DFT results

| formula | space group | system | method | remark | result |
|---|---|---|---|---|---|
| F₅O₃V₄ | #8 | - | r²SCAN+U shifted to the HSE06 gap | - | refractive index at 589 nm (nearly perpendicular to the ab plane) 0.54; refractive index at 589 nm (along b) 1.70; refractive index at 589 nm (at 10° from a) 2.67 |
| InNi₂Sn | #59 | 119Sn Mössbauer parameters | r2SCAN | - | isomer shift against CaSnO3 or SnO2 (Sn) 1.89 mm/s; quadrupole splitting (Sn) -0.90 mm/s; field gradient Vzz (Sn) 10.8 ×10²¹ V/m²; field gradient's asymmetry (Sn) 0.25 |
| MgSb₆Sc₅ | #12 | - | r²SCAN+rVV10 | - | plasma frequency 2.78 eV; rms Fermi velocity 6.03 ×10⁵ m/s; resistivity times mean free path 40.3 ×10⁻¹⁶ Ω m²; lowest plasma frequency 2.74 eV; highest plasma frequency 2.82 eV; resistivity times mean free path along best axis 39.8 ×10⁻¹⁶ Ω m² |
| Ga₂La | #191 | - | r2SCAN | - | states at the Fermi level 0.45 per eV per atom |
| AuNaO | #139 | - | r²SCAN shifted to the HSE06 gap | - | computed onset above band gap 0.65 eV; onset of direct absorption at 10 per μm 3.79 eV; direct absorption at 589 nm 0.00 per μm; efficiency of an ideal solar cell 0.5 μm thick by direct absorption 5.9 % |
| Co₄SiY | #187 | - | r2SCAN | - | nearest neighbours (Co–Co) 2.38 Å; nearest neighbours (Co–Si) 2.38 Å; nearest neighbours (Y–Co) 2.91 Å |
| B₄MoPu | #55 | - | r2SCAN | - | field gradient Vzz (Mo) -3.61 ×10²¹ V/m²; field gradient's asymmetry (Mo) 0.39; quadrupole coupling size (Mo) 1.92 MHz; highest NQR line (Mo) 0.560 MHz |
| BaHfZn₄ | #191 | - | r2SCAN | metallic, and in good metals electrons carry most of the heat | bulk over shear modulus 1.90; longitudinal sound speed 3.82 km/s; transverse sound speed 2.12 km/s; mean sound speed 2.37 km/s; Debye temperature 252 K; minimum lattice thermal conductivity 0.57 W/(m K) |
| AmKSe₂ | #166 | - | r²SCAN+rVV10 | - | mean Bader charge (K) 0.80 e; mean Bader charge (Am) 1.65 e; mean Bader charge (Se) -1.22 e |
| Ag₃Al₅Ba₂ | #72 | - | r2SCAN | - | mean Bader charge (Ba) 1.22 e; mean Bader charge (Ag) -1.33 e; mean Bader charge (Al) 0.31 e |
| Ag₂CdCl₆Na₂ | #12 | - | r2SCAN | - | electron density of states mass 0.40 m_e; effective density of conduction states at 300 K 6.4e+18 per cm³; distance to the next conduction band 2.18 eV; hole mass 3.1 m_e; hole density of states mass 5.7 m_e; effective density of valence states at 300 K 3.4e+20 per cm³ |
| Y11Ru4In9 | Cmmm | - | r2SCAN | - | mean Bader basin volume (Y) 17.1 Å³; mean Bader basin volume (Ru) 26.8 Å³; mean Bader basin volume (In) 31.6 Å³ |
| HfCo4Si2 | P42/mnm | - | r2SCAN | - | net moment 0.78 μB per atom |
| IrMg₂Si | #194 | - | r2SCAN | - | volume 16.6 Å³ per atom |
| fergusonite O₄TaTb | - | - | r2SCAN | - | shear modulus 77.6 GPa; Young's modulus 202 GPa; Poisson ratio 0.30; density 9.04 g/cm³; hydrostatic bulk modulus 164 GPa; universal anisotropy index 0.29 |
| C₁₈H₁₄BrNO | #4 | - | r²SCAN+rVV10 | - | nearest neighbours (H–O) 1.03 Å; nearest neighbours (C–H) 1.08 Å; nearest neighbours (C–N) 1.30 Å; nearest neighbours (C–O) 1.33 Å; nearest neighbours (C–C) 1.36 Å; nearest neighbours (C–Br) 1.89 Å |